Simulation summary

magnesium tin oxide (MgSn5O6) [P4mm], +0.8% biaxial strain in the (001) plane by r2SCAN+D3(BJ) => strain perpendicular to the (001) plane -0.707 %
YNaSi2O6 [P4/mmm] by SevenNet-l3i5 (machine-learned potential) => elastic stiffness coefficient c44 162.1 GPa, ν (Hill average) 0.262, isotropic aggregate V_P 8.948 km/s, isotropic aggregate V_S 5.081 km/s, Θ_D (elastic) 799.7 K